First-principles data

## non-crystalline TiSi2O6, one Xe atom, at one cell's bottleneck, in a ring of 4 Ti, 4 Si and 8 O atoms, centred 1.49 Å from the nearest atom of the undisturbed glass, closest contact Xe to O 2.76 Å
transition-state theory on r2SCAN+rVV10 results
remark: not checked against measurements; a learned potential made the glass; bonds of the glass change; uncertain by an order of magnitude or more; a real film may be far more permeable
log10 P at 25 °C for that cell (dilute-gas permeability P in mol/(m·s·Pa)): -64.0
log10 P at 200 °C for that cell (dilute-gas permeability P in mol/(m·s·Pa)): -45.7
log10 P at 400 °C for that cell (dilute-gas permeability P in mol/(m·s·Pa)): -36.4
log10 P at 900 °C for that cell (dilute-gas permeability P in mol/(m·s·Pa)): -27.1

## amorphous MgSiO3, one Kr atom, at one cell's bottleneck, in a ring of 3 Mg, 2 Si and 5 O atoms, centred 1.49 Å from the nearest atom of the undisturbed glass, closest contact Kr to O 2.55 Å
transition-state theory on r2SCAN+rVV10 results
remark: not checked against measurements; a learned potential made the glass; bonds of the glass change; one of the path's saddles is unconfirmed, so the barrier may be too low; a lower path may be missing; uncertain by an order of magnitude or more; a real film may be far more permeable
log10 P at 25 °C for that cell (dilute-gas permeability P in mol/(m·s·Pa)): -89.5
log10 P at 200 °C for that cell (dilute-gas permeability P in mol/(m·s·Pa)): -61.8
log10 P at 400 °C for that cell (dilute-gas permeability P in mol/(m·s·Pa)): -47.8
log10 P at 900 °C for that cell (dilute-gas permeability P in mol/(m·s·Pa)): -33.6

## amorphous SiO2 with one OH group to six Si (modelled as Si36O75H6), one Cl2 molecule
transition-state theory on rev-vdW-DF2 on r2SCAN+rVV10 geometries results
remark: not checked against measurements; the glass is a bond-switching model; may hold only below about 10^3 Pa; uncertain by an order of magnitude or more; a real film may be far more permeable; in some cells a lower path may be missing, or counted from a lower form of the glass
log10 permeability in mol/(m s Pa) at 25 °C (dilute-gas limit, median of 5 cells): -39.2

## non-crystalline HfAl2O5, one H2 molecule
transition-state theory on r2SCAN+rVV10 results
remark: not checked against measurements; a learned potential made the glass; for the intact gas, which may also react with the glass; may be too low, as a cell with no path isn't counted; uncertain by an order of magnitude or more; a real film may be far more permeable; in some cells one of the path's saddles is unconfirmed, so the barrier may be too low
log10 permeability in mol/(m s Pa) at 25 °C (dilute-gas limit, median of 4 cells): -43.6
log10 permeability in mol/(m s Pa) at 200 °C (dilute-gas limit, median of 4 cells): -32.5
log10 permeability in mol/(m s Pa) at 400 °C (dilute-gas limit, median of 4 cells): -26.9

## non-crystalline GeO2, one NH3 molecule
transition-state theory on PBE0-D3(BJ) on r2SCAN+rVV10 geometries results
remark: not checked against measurements; a learned potential made the glass; may hold only below about 10^-8 Pa; uncertain by an order of magnitude or more; a real film may be far more permeable; in some cells a lower path may be missing, or one of the path's saddles is unconfirmed, so the barrier may be too low
log10 permeability in mol/(m s Pa) at 25 °C (dilute-gas limit, median of 5 cells): -21.7

## non-crystalline GeSe2, one HF molecule
transition-state theory on rev-vdW-DF2 on r2SCAN+rVV10 geometries results
remark: not checked against measurements; a learned potential made the glass; uncertain by an order of magnitude or more; a real film may be far more permeable; in some cells a lower path may be missing, or what the saddle joins is unconfirmed, or the top is approximate, as no saddle converged
log10 permeability in mol/(m s Pa) at 200 °C (dilute-gas limit, median of 5 cells): -15.4
log10 permeability in mol/(m s Pa) at 400 °C (dilute-gas limit, median of 5 cells): -15.1

## non-crystalline Na2Si2O5, one H2O molecule, at one cell's bottleneck, in a ring of 1 Na, 5 Si and 6 O atoms, centred 2.21 Å from the nearest atom of the undisturbed glass, closest contact H to O 1.58 Å
transition-state theory on r2SCAN+rVV10 results
remark: not checked against measurements; a learned potential made the glass; for the intact gas, which may also react with the glass; a lower path may be missing; uncertain by an order of magnitude or more; a real film may be far more permeable
log10 P at 200 °C for that cell (dilute-gas permeability P in mol/(m·s·Pa)): -17.5
log10 P at 400 °C for that cell (dilute-gas permeability P in mol/(m·s·Pa)): -17.1

## non-crystalline SnO2, one Ar atom
transition-state theory on r2SCAN on r2SCAN+rVV10 geometries results
remark: not checked against measurements; a learned potential made the glass; uncertain by an order of magnitude or more; a real film may be far more permeable; in some cells a lower path may be missing, or what the saddle joins is unconfirmed, or the top is approximate, as no saddle converged
log10 permeability in mol/(m s Pa) at 25 °C (dilute-gas limit, median of 5 cells): -104.7
log10 permeability in mol/(m s Pa) at 200 °C (dilute-gas limit, median of 5 cells): -71.2
log10 permeability in mol/(m s Pa) at 400 °C (dilute-gas limit, median of 5 cells): -54.3